| crystal | system | theory | remark | result |
|---|---|---|---|---|
| the gas-phase dissociative ionization e⁻ + Ni(vtms)(CO)3 → Ni(vtms)(CO)2⁺ + CO + 2 e⁻ | vtms: vinyltrimethylsilane | PBE0-D3(BJ)//ωB97X-D3(BJ) | not checked against measurements; the double hybrid and the other functionals disagree | 0 K thermochemical threshold energy 7.99 eV |
| reaction (CH3)2NNH2* → N(CH3)2* + NH2* on Ir(111) precovered with 1.9 hfac per nm² | 1.61 nm² cell, hfac: hexafluoroacetylacetonate | rev-vdW-DF2 | this method missed its lab check on clean surfaces' barriers; the clean surface's cell may differ in width | transition-state energy relative to that on the clean surface, both referenced to the gas phase -0.21 eV |